Calculations on an interstitial B atom in tantalum nitride (P-6m2, No. 187) (B kicks out one N and occupies its site, B2H6 and H2 partial pressures of 1 bar each, neglecting compound formation) with RPBE on rescaled r²SCAN geometries (remark: not checked against measurements) yield a base-10 logarithm of the solid solubility of boron at 100 °C in atoms per matrix atom of -61.9, a base-10 logarithm of the solid solubility of boron at 400 °C in atoms per matrix atom of -31.9 and a base-10 logarithm of the solid solubility of boron at 800 °C in atoms per matrix atom of -17.9. With hybrid DFT (HSE06), we obtain for an O vacancy in HZO (Pc, No. 7) (2Hf+2Zr-coordinated O site (mean 2.19 Å), net spin polarization 1 μB in the +1 charge state and 0 μB in the 0 charge state, +1 state taken in its metastable configuration) (remark: the host also self-traps holes; such barriers missed their lab check, and real ones can be far lower) a classical hole trapping barrier from configuration-coordinate potential energy curves, defect charge 0 before capture of 2.25 eV and a Marcus-theory energy barrier to hole capture, initial charge 0 of 2.12 eV. Calculations on an In atom (neighbours O at 2.05, 2.12, 2.14, 2.19, 2.42 and 2.52 Å; nearest metal Ga at 2.95 Å; 4.65 Å from the defect) at an O vacancy (charge +1; the missing O was bonded to 3 Ga; nearest metals Ga at 1.7 Å, Ga at 1.8 Å, Ga at 2.3 Å, Ga at 2.7 Å and Ga at 3.4 Å) in amorphous In-Ga-O with In:Ga = 1:5 with DFT (r2SCAN) (remark: a learned potential made the glass; the structure isn't a minimum in HSE06; this form is never the stable one in HSE06) yield a l = 0 component of the spin population in the atom's PAW augmentation sphere of 0.002 electrons, a p-projected spin density integrated over the atomic PAW sphere of 0.003 electrons and a d contribution to the atomic spin moment inside the PAW sphere of 0.002 electrons. Calculations on an O atom (bonded to 4 Zn; 2.81 Å from the defect) at interstitial H (charge +1; as a hydroxyl; nearest metals Zn at 2.5 Å, Zn at 2.5 Å, Zn at 2.5 Å, Zn at 2.9 Å and Ga at 2.9 Å) in amorphous Ga-Zn-O with Ga:Zn = 1:2 with DFT (r2SCAN) (remark: not checked against measurements; a learned potential made the glass; without the cell's charged background, about 0.2 eV higher per unit of positive charge; with the core hole its sign may differ) yield an initial-state chemical shift of the O 1s binding energy from its mean in the defect-free film of 0.28 eV and an initial-state O 1s core-level binding energy shift relative to the same atom in the defect-free structure of 0.09 eV. Calculations on aqueous Zr-O scission with OH⁻ as the etching species (Zr(OH)3-OZr(OH)3 cluster for ZrO2) (1 M etchant, +3 explicit H2O, hydrolytic cleavage) with ωB97M-V/SMD//B3LYP-D4 (remark: this method missed its lab check; includes the metal's uptake of water; the metal may hold too few waters; forms with a further bridge, which can be much lower, were left out) yield a ΔE_elec of the reactant complex vs. separated reactants of -180.2 kJ/mol, a relative electronic energy of the Zr–O cleavage transition state (separated reactants as zero) of -138.8 kJ/mol and an electronic energy of the post-reactive complex measured from the reactants at infinite separation of -153.1 kJ/mol. Calculations on the reaction Ru(hfac)* → Ru* + hfac* on Ru(0001) (hfac: hexafluoroacetylacetonate) with RPBE//rev-vdW-DF2 (remark: this method puts whole depositions too far uphill) yield a surface reaction energy ΔE, each adsorbate in its own cell of -0.18 eV. Calculations on the reaction MoF6 → MoF5* + F* on bare platinum(111) (simulation cell cross-section 1.07 nm²) with r²SCAN+rVV10 (remark: this method missed its lab check on barriers; a higher saddle may lie on the way; a structure isn't fully relaxed; its electronic state is in doubt) yield a barrier height measured from the adsorbed state of 0.88 eV. Calculations on O segregated to the coincidence interface between Ru(0001) and Ta-terminated TaN(0001) in the WC structure (1 solute per 1.01 nm², 16:13 surface unit cell match, twist angle 13.9°, TaN strain 2.2% and 2.2%) with RPBE (remark: not checked against measurements; an idealized interface, with no sites tried inside the TaN) yield a minimum segregation energy over all sites, relative to an interstitial site in bulk Ru (negative if bound) of -3.61 eV. With r²SCAN+rVV10, we obtain for monoclinic (P21/c) ZrO2 with Zn on 3.12% of the cation sites and Mo on 3.12% of the cation sites (stress-free, one quasi-random Zr30ZnMoO64 cell) an O effective coordination number of 3.4 and a mean bond length of oxygen atoms of 2.130 Å. Calculations on the 180° domain wall on the (11-20) plane in wurtzite Al0.750Ga0.250N (armchair IDB, one randomly generated alloy supercell, N = 240 sites) with r²SCAN on r²SCAN+rVV10 geometries (remark: not checked against measurements) yield an E_DW of 313 mJ/m² and a mean areal energy barrier for flat-wall motion over one step of 310 mJ/m². Calculations on cleavage on the (210) plane of ruthenium aluminide (Pm-3m, No. 221) (split across an interplanar gap of 0.67 Å, exposing ruthenium on one face and aluminum on the opposite face) with DFT (r2SCAN) yield a dangling-bond density of the as-cut surface of 70.5 per nm² and a longitudinal stiffness coefficient C_nnnn along the plane normal n of 371 GPa. With DFT (LDA), we obtain for a perovskite cell of 8 SrTiO3 units with 4 of its strontium atoms replaced by calcium (epitaxial (001) film, in-plane biaxial strain of -1%, single quasirandom supercell in space group Pm, a ≤ b in pseudocubic notation) (remark: the same calculation in r2SCAN+rVV10 missed its lab check; the perovskite cell's tilts and polarity may come from its cation order; for one orientation of the dopants; the cell is polar, so this may be a frozen ferroelectric's response; r2SCAN+rVV10 missed a lab check of how strain shifts anatase's soft mode; omits the quantum motion that keeps real SrTiO3 non-polar) a soft-mode frequency along the a axis of 96 cm^-1, an ω_soft (E ∥ b) of 88 cm^-1, a polar soft-mode frequency ω_SM along c of 114 cm^-1, a soft-mode fraction of the ionic dielectric constant along a of 0.23, a relative contribution of the soft mode to the lattice dielectric constant along b of 0.33 and a c-axis soft-mode contribution normalized to the c-axis ionic dielectric constant of 0.23.